{"compound": "the gas-phase insertion SnCl4 + SiH2 → Sn(SiH2Cl)Cl3", "method": "ωB97X-D3(BJ)", "Hirshfeld partial charge on Sn in the reaction product [e]": 0.44, "Hirshfeld partial charge on Si in the reaction product [e]": 0.28}